Computed values

Compound; Symmetry; Case; Theory; Remark; Result
cubic CoSn₂ (cobalt distannide); Fm-3m; -1% biaxial strain in the (001) plane; PBEsol; -; lowest zone-centre optic mode frequency (negative when imaginary) 142.3 cm^-1
half-Heusler HfPtGe; F-43m; +3.6% uniaxial strain along [001], other dimensions held; HSE06; -; "computed minimum direct band gap 1.566 eV; E(ε) − E(0) 16.99 meV atom⁻¹; uniaxial stress σ (positive in tension) 7.586 GPa"
Ti2WAl; P4/mmm; -; PBEsol; -; cell volume per atom 15.8 A^3/atom
tetragonal ScNb₂Zn; P4/mmm; -; PET-OMat-S (machine-learned potential); without LO-TO splitting; highest-frequency Γ mode without LO–TO splitting 242 cm^-1
rhombohedral In₄GaAs₅; R3m; -; PBEsol; -; enthalpy of formation -0.20 eV atom⁻¹
orthorhombic Cs₂TiSe₃; Cmcm; -; PET-MAD-S 1.6 (machine-learned potential); without LO-TO splitting; highest-frequency Γ mode without LO–TO splitting 349 cm^-1
RbKZn2P2; P-3m1; -; LDA; -; lowest zone-centre optic mode frequency (negative when imaginary) 63.13 cm^-1
In2GaAlAs4; R3m; -; HSE06; -; computed energy band gap 0.79 eV
tetragonal Mg₂CdZnO₄; I-42m; +2.4% biaxial strain in the (001) plane; TASK; -; computed energy band gap 2.91 eV
tetragonal In₂GaAl₂P₅; I-4m2; -; HSE06; -; computed minimum direct band gap 2.243 eV
rhombohedral Cs₂AuCl; R3m; -; PBEsol; -; "VRH shear modulus G 4.99 GPa; polycrystalline Young's modulus (Hill) 13.17 GPa; stiffness matrix element C11 16.00 GPa; stiffness matrix element C12 9.06 GPa; stiffness matrix element C13 9.34 GPa"
monoclinic Sr₂AgCuSe₄; C2/m; -; PBEsol; without LO-TO splitting; highest-frequency Γ mode without LO–TO splitting 237 cm^-1
K2YTlI6; R3; -; PBEsol; -; "hole effective mass (harmonic mean over directions) 1.280 m0; VRH shear modulus G 3.55 GPa; polycrystalline Young's modulus (Hill) 9.72 GPa; stiffness matrix element C11 19.68 GPa; stiffness matrix element C12 13.23 GPa"
tetragonal ZrIn₃; I4/mmm; -1.2% biaxial strain in the (001) plane; HSEsol; -; "electronic DOS in a window of about ±0.2 eV centered on the Fermi energy 0.275 states/eV per atom; ⟨v_F⟩ 7.982 10⁵ m/s; E(ε) − E(0) 4.713 meV atom⁻¹; mean in-plane stress σ_∥ (positive = tensile) -2.751 GPa"
tetragonal Ti₆Ru₂CoNiCu₂; I4mm; -; MS0; -; cell volume per atom 13.9 A^3/atom
cubic NbFeCoSi; F-43m; -; PBEsol; -; bulk modulus K 242 GPa